Task: estimate the PBEsol result for Si on Pt's site paired with one Pt vacancy in Pt2Si in I4/mmm (remark: the same calculation in r2SCAN missed its lab check on diffusion in compounds; a lower path may exist).
Answer: migration barrier (in the basal plane) 0.89 eV, activation energy of diffusion, formation plus migration (in the basal plane, stoichiometric crystal at 300 °C) 4.53 eV, migration barrier (along c) 1.20 eV and activation energy of diffusion, formation plus migration (along c, stoichiometric crystal at 300 °C) 4.85 eV